Simulation summary

N12 predicts that HfNb3CN2 (Imm2) has a density of states within about 0.2 eV of the Fermi energy of 0.453 states/eV per atom. DFT-r2SCAN predicts that the (11-20) surface of Ru2CoAg (P3m1) (4.0 Å film) (remark: doubtful) has a work function φ of 4.2 eV. HSEsol predicts that the (001) surface of bcc tantalum metal (11.5 Å thin film) has a density of states within about 0.2 eV of the Fermi energy of 0.731 states/eV per atom. DFT-PBEsol predicts that a neutral vacancy on the copper sublattice (VCu) in GdAgCu4 (F-43m) (24-atom simulation cell) has a density of states within about 0.4 eV of the Fermi energy of 0.501 states/eV per atom, a near-EF spin polarization of -10.24 %, a net magnetic moment of the simulation cell (spin only) of 28.8 μ_B and a maximum spin magnetic moment on a single atom of 7.016 μ_B. DFT-HSE06 gives the (100) surface of Ta2VRu5 (Pbam) (13.3 Å film) a computed electronic band gap of 0.0 eV. DFT-r2SCAN predicts that Y2Sc3InN6 (P3m1) has a length of lattice vector a of 3.311 angstrom and a cell length c of 16.07 angstrom. B3PW91 predicts that selenium substituting for iodine (SeI) (next to 2 In, 3 Rb and 1 Tl) in Rb2TlInI4 (P2/m) (1 of 16 replaced) has a computed width of the largest electronic gap close to EF of 2.036 eV, a net magnetic moment of the simulation cell (spin only) of 1 μ_B and a maximum spin magnetic moment on a single atom of 0.201 μ_B. rev-vdW-DF2 predicts that lutetium substituting for zirconium (LuZr) in 1T-zirconium ditelluride (P-3m1) (1 of 9 replaced) has a substitutional energy of -0.3 eV.